DFT results

Within rev-vdW-DF2//r²SCAN+rVV10, the reaction Mg-O-H* + InMe3 → Mg-O-InMe2* + CH4 (next cycle's ligand exchange; following O-H* + MgCp2 → O-Mg(C5H5)* + CpH and then O-Mg(C5H5)* + H2O → O-Mg(OH)* + CpH; the grafted Mg is bonded to two O and one OH of the surface) on hydroxylated α-cristobalite SiO2(101) (single silanols, 4.9 OH/nm²) (simulation cell of area 1.63 nm²) (remark: r2SCAN+rVV10 missed its lab check on barriers; the reference surface relaxed to a lower form; the starting fragment isn't quite the equation's) is found to have a barrier height ΔE‡ referenced to the adsorbed reactant state of 0.30 eV, an E(TS) − E(separated reactants) of -0.64 eV and a reverse barrier from the adsorbed products of 1.51 eV.
The etch step (*Ge)(*GeH)2Ge• + CH3Cl(g) → (*Ge)(*GeH)2GeCl + CH3(g) (the dangling bond taking Cl from CH3Cl) on Ge(110), with one H on each top Ge atom (1.36 nm² cell) was studied in r²SCAN+rVV10 (remark: this method missed its lab check on barriers; semilocal DFT tends to lower or remove radicals' barriers), where its ΔE‡ relative to the adsorbed reactants equals 0.39 eV, its ΔE‡ measured from the separated reactants equals 0.18 eV, its reverse barrier from the adsorbed products equals 0.47 eV and its overall barrier height (greatest energy of any state above any preceding one, desorption steps included) equals 0.39 eV.
Within HSE06-D3(BJ)//r²SCAN+rVV10, the etch step (*Si)SiF3 + Br(g) → *Si• + SiBrF3(g) (Br• breaking the last Si-Si back bond; once the site has reacted with 2 F2) on F-terminated Si(111) with one F per top-layer Si atom (cell area 1.15 nm²) (remark: this method missed its lab check on barriers; an adsorbed atom starts beneath the surface; its electronic state is in doubt; semilocal DFT tends to lower or remove radicals' barriers) is found to have an intrinsic barrier from the adsorbed state of 0.51 eV and a reverse barrier from the adsorbed products of 2.93 eV.
Within rev-vdW-DF2//r²SCAN+rVV10, the reaction N-H* + Si(OMe)4 → N-Si(OMe)3* + MeOH (first ligand exchange) on β-Si3N4(0001) surface with 6.0 NH2/nm² and 6.0 NH/nm² (simulation cell of area 1.50 nm²) (remark: r2SCAN+rVV10 missed its lab check on barriers; a higher saddle may lie on the way) is found to have a barrier height ΔE‡ referenced to the adsorbed reactant state of 1.03 eV, an E(TS) − E(separated reactants) of 0.41 eV, a reverse barrier from the adsorbed products of 0.64 eV and an overall kinetic barrier (largest E_later − E_earlier over all pairs of states, counting desorption) of 1.03 eV.